Calculated properties

Calculations on a Si_Hf center in hafnon (hafnium silicate) (charge -1, spin 1/2, about C1 symmetry, nucleus: Si with 3 O at 1.74 to 1.78 Å, part of the defect and with the most spin) with PBEsol on HSE06 geometries (remark: the isotropic part lacks core polarization) yield an isotropic ²⁹Si hyperfine coupling a of -2482 MHz and an axial ²⁹Si hyperfine coupling b (A∥ = a + 2b) of -43.1 MHz.
Calculations on an H atom (of a hydroxyl; nearest O at 0.966 and 2.49 Å; its O has Ga at 1.90 Å (which has 4 O), Zn at 1.99 Å (4 O)) at interstitial H (charge +1; as a hydroxyl; nearest metals Ga at 2.4 Å, Zn at 2.5 Å, Zn at 2.6 Å, Zn at 3.1 Å and Ga at 3.2 Å) in amorphous In-Ga-Zn-O (In:Ga:Zn = 5:1:3) with r²SCAN (remark: such values missed their lab check, which had only other elements; a learned potential made the glass; includes a lasting rearrangement of the glass) yield a quadrupole coupling C_Q of ²H of 0.298 MHz and a field-gradient asymmetry η of 0.06.
Calculations on atomic F on I-precovered Rh(111) (4.0 I/nm²) (lateral cell area: 1.01 nm²) with RPBE//rev-vdW-DF2 (remark: the same calculation in rev-vdW-DF2 missed its lab check on clean surfaces) yield an adsorption energy (negative if bound) of -3.23 eV and a change in adsorption energy from the clean surface (positive if weaker) of 0.00 eV.
Calculations on the reaction SbHBr₂(g) + e⁻ → SbBr₂⁺(g) + H(g) + 2e⁻ with r2SCAN-D4//ωB97X-D3(BJ) (remark: not checked against measurements) yield a thermochemical threshold energy at 0 K of 10.58 eV.
Calculations on the reaction Si2H6(g) + H* → Si2H5* + H2(g) (exchange with a surface group; the molecule's Si atom gives one of its own H atoms to the leaving group, and takes the surface's) at a surface Ge atom next to Si on H-terminated Si(001)-(2×1) (lateral cell area of 2.36 nm²) with ωB97M-V//r2SCAN+rVV10 (remark: not checked against measurements) yield an activation barrier (from the adsorbed state) of 2.34 eV, a transition-state energy (relative to the separated reactants) of 1.85 eV, a reverse barrier (from the adsorbed products) of 2.37 eV and an overall barrier (largest rise from any state to a later one, desorption included) of 2.34 eV.
With HSE06, we obtain for As on Al's site in wurtzite AlN (space group P63mc) (charge -3, spin 1/2, about C1 symmetry, nucleus: Al with 4 N at 1.84 to 1.92 Å, 2.73 Å from the atom with the most spin) (remark: this charge is never the stable one; the isotropic part lacks core polarization) a principal ²⁷Al hyperfine value (smallest in size) of -6.14 MHz, a principal ²⁷Al hyperfine value (middle in size) of -9.67 MHz and a principal ²⁷Al hyperfine value (largest in size) of -10.4 MHz.
With LDA, we obtain for polar orthorhombic (Pca21) HfO2 with Lu on 6.25% of the cation sites and compensating vacancies on 1.56% of the O sites (stress-free, one quasi-random Hf30Lu2O63 cell) (remark: not checked against measurements) a Hill bulk modulus of 233 GPa and a Hill shear modulus of 111 GPa.
With GGA-PBEsol, we obtain for Mg-doped wurtzite ZnO with Mg on 66.7% of cation sites ((0001) film, biaxial strain ε = 0%, one quasi-random cation arrangement in a Mg₃₂Zn₁₆O₄₈ cell) (remark: the same calculation in r2SCAN+rVV10 missed its lab check) an optical permittivity perpendicular to c of 3.48 and an optical permittivity along c of 3.57.
With B2GP-PLYP-D3(BJ)//ωB97X-D3(BJ), we obtain for the reaction HfCl(OH)₃(g) + e⁻ → HfCl(OH)₂⁺(g) + OH(g) + 2e⁻ (remark: not checked against measurements) a thermochemical threshold energy at 0 K of 12.60 eV.
With scalar-relativistic PBE0, we obtain for a neutral Cl atom interacting with a neutral V atom in vacuum (lowest state found, impact parameter b = 0, vs. E_cm) (remark: not checked against measurements) a distance of closest approach (at 1000 eV) of 0.4683 Å and a distance of closest approach (at 3000 eV) of 0.3078 Å.
Calculations on Cu adatom on freestanding h-BN monolayer with a B vacancy, biaxially stretched by 6% (adsorbed state, 71-atom supercell of the sheet) with HSE06+rVV10 on r2SCAN+rVV10 geometries yield a highest filled level relative to the vacuum (on the atom's side) of -6.66 eV and a lowest empty level relative to the vacuum (on the atom's side) of -4.71 eV.
Calculations on an S atom (in CH3O3S; bonded to 3 O and C) of reacted MeSO3H (split into CH3O3S (on Si) and H (on N)) on NH₂/NH-terminated a-Si₃N₄ (4.3 NH₂ nm⁻², 4.3 NH nm⁻²) (0.86 nm⁻² coverage) with r2SCAN ΔSCF on r2SCAN+rVV10 geometries (remark: not checked against measurements; one small patch, and a learned potential made the glass; the surface is metastable, as it has a lower form; other products may be lower) yield a core-level S 2p3/2 binding-energy shift (relative to S bonded to 3 O and C in gaseous MeSO3H) of -1.65 eV, an initial-state part of the S 2p3/2 shift (relative to S bonded to 3 O and C in gaseous MeSO3H) of -0.41 eV and a final-state (screening) part of the S 2p3/2 shift (relative to S bonded to 3 O and C in gaseous MeSO3H) of -1.24 eV.